First-principles data

compound  symmetry  system  functional  remark  result  observed
HfV₂CN₂  P3m1  -  GGA-PBE  -  density 8.935 g/cm³; mean distance to the nearest neighbour 2.116 Å; lattice constant a 3.063 Å; lattice constant c 7.328 Å; mean distance from the V site to its 6 nearest neighbours 2.112 Å  -
germanium telluride (GeTe)  Ibam  -  rVV10  -  density 4.460 g/cm³; mean distance to the nearest neighbour 2.816 Å; lattice constant a 10.81 Å; lattice constant b 13.34 Å; lattice constant c 4.135 Å; shortest distance from Ge to another atom 2.816 Å  GeTe (R3m): density = 6.19 g/cm³ (298 K)
calcium oxide (CaO)  -  -  r2SCAN meta-GGA  -  density 3.349 g/cm³; mean distance to the nearest neighbour 2.405 Å; lattice constant a 4.809 Å; mean distance from the O site to its 6 nearest neighbours 2.405 Å  density = 3300 kg/m³ (cubic, 293 K), a = 4.8 Å (sodium chloride structure, 298 K)
Ge₄SeS₃  Pm  -  GGA-PBE  -  density 4.489 g/cm³; mean distance to the nearest neighbour 2.555 Å  -
lanthanum tantalate (LaTaO₄)  P4̄m2  -  r2SCAN meta-GGA  -  density 8.477 g/cm³; mean distance to the nearest neighbour 2.157 Å; lattice constant a 3.610 Å; lattice constant c 5.768 Å; mean distance from the La site to its 4 nearest neighbours 2.291 Å  -
AlGa₃O₆  R3  -  GGA-PBE  -  density 5.656 g/cm³; mean distance to the nearest neighbour 1.927 Å; lattice constant a 5.001 Å; lattice constant c 13.51 Å; mean distance from the Ga site to its 6 nearest neighbours 2.030 Å  -
L12 Zn₃Nb  -  -  GGA-PBEsol  -  density 8.212 g/cm³; mean distance to the nearest neighbour 2.744 Å; lattice constant a 3.881 Å; mean distance from the Nb site to its 12 nearest neighbours 2.744 Å  a = 3.932 Å (Cu3Au type)
CaHfSb2S2  P4mm  -  r2SCAN meta-GGA  -  density 6.271 g/cm³; mean distance to the nearest neighbour 2.692 Å; lattice constant a 4.025 Å; lattice constant c 8.601 Å; mean distance from the Ca site to its 5 nearest neighbours 2.880 Å  -
B3SbP2  Cc  -  GGA-PBE  -  density 4.385 g/cm³; mean distance to the nearest neighbour 2.007 Å; lattice constant a 5.851 Å; lattice constant b 10.15 Å; lattice constant c 5.833 Å; β of the conventional cell 109.1 °  -
AlYBN₃  P3m1  -  GGA-PBE  -  density 4.079 g/cm³; mean distance to the nearest neighbour 1.817 Å; lattice constant a 3.190 Å; lattice constant c 15.58 Å; mean distance from the Y site to its 4 nearest neighbours 2.163 Å  -
vanadium monoxide (VO)  Pm3̄m  -  r2SCAN meta-GGA  -  density 5.656 g/cm³; mean distance to the nearest neighbour 1.946 Å; lattice constant a 3.892 Å; mean distance from the V site to its 4 nearest neighbours 1.946 Å  VO (rock-salt, Fm-3m): density = 5.758 g/cm³ (287 K)
FeNaAsO₄  Pnma  -  GGA-PBE  not the ground state  density 4.061 g/cm³; mean distance to the nearest neighbour 1.857 Å; lattice constant a 10.78 Å; lattice constant b 6.341 Å; lattice constant c 5.208 Å; mean distance from the Fe site to its 6 nearest neighbours 2.213 Å  -
In₄TeSe₂S  P3m1  ordering with P3m1 symmetry, 12% of pairs unlike  PBE+D3(BJ)  -  density 5.382 g/cm³; mean distance to the nearest neighbour 2.677 Å; lattice constant a 4.065 Å; lattice constant c 33.49 Å  -
PtKS₆I  P3̄1c  -  GGA-PBEsol  -  density 3.799 g/cm³; mean distance to the nearest neighbour 2.456 Å; lattice constant a 6.142 Å; lattice constant c 14.81 Å  -
Ge₂Sc₂Te₅  Cm  -  GGA-PBE  -  density 5.467 g/cm³; mean distance to the nearest neighbour 2.840 Å; lattice constant a 13.28 Å; lattice constant b 5.954 Å; lattice constant c 9.417 Å; β of the conventional cell 134.6 °  -
SiSn  Imm2  -  GGA-PBEsol  -  density 4.552 g/cm³; mean distance to the nearest neighbour 2.537 Å; lattice constant a 4.198 Å; lattice constant b 4.249 Å; lattice constant c 18.01 Å; mean distance from the Sn site to its 4 nearest neighbours 2.649 Å  -
Pb₃Si₅C₄  P3m1  -  GGA-PBEsol  -  density 6.607 g/cm³; mean distance to the nearest neighbour 2.068 Å; lattice constant a 3.360 Å; lattice constant c 20.82 Å; mean distance from the Pb site to its first shell of neighbours 2.896 Å  -
rock-salt ZrN  Fm-3m  +1% uniaxial strain along [110]  GGA-PBEsol  -  density 7.418 g/cm³; mean distance to the nearest neighbour 2.270 Å; shortest distance from N to its first shell of neighbours 2.270 Å; longest distance from N to its first shell of neighbours 2.278 Å; mean transverse strain -0.295 %  unstrained ZrN (fcc, Fm-3m): density = 7.32 g/cm³
Al4TeSeS2  P3m1  -  PBE+D3(BJ)  -  density 3.241 g/cm³; mean distance to the nearest neighbour 2.438 Å; lattice constant a 3.723 Å; mean distance from the Al site to its 4 nearest neighbours 2.472 Å  -
ZrHfCN  R3m  -  GGA-PBE  -  density 9.923 g/cm³; mean distance to the nearest neighbour 2.300 Å; lattice constant a 3.269 Å; lattice constant c 16.04 Å; mean distance from the Hf site to its 6 nearest neighbours 2.297 Å  -
FeMn2Ni  P4/mmm  -  DFT-LDA  -  density 9.420 g/cm³; mean distance to the nearest neighbour 2.391 Å; lattice constant a 3.381 Å; lattice constant c 3.460 Å; mean distance from the Mn site to its 12 nearest neighbours 2.410 Å  -
antifluorite magnesium stannide  Fm3̄m  -  GGA-PBE  -  density 3.531 g/cm³; mean distance to the nearest neighbour 2.945 Å; lattice constant a 6.802 Å; mean distance from the Sn site to its 8 nearest neighbours 2.945 Å  density = 3.6 g/cm³ (antifluorite), a = 6.75 Å (300 K)
Ta₂Li₁₆P₈O  R3̄  -  GGA-PBEsol  -  density 2.888 g/cm³; mean distance to the nearest neighbour 2.334 Å; lattice constant a 7.012 Å; lattice constant c 29.85 Å; mean distance from the P site to its 8 nearest neighbours 2.528 Å  -
AuCuNiSn  F-43m  -  GGA-PBEsol  -  density 12.06 g/cm³; mean distance to the nearest neighbour 2.696 Å; lattice constant a 6.225 Å; mean distance from the Au site to its 8 nearest neighbours 2.696 Å  -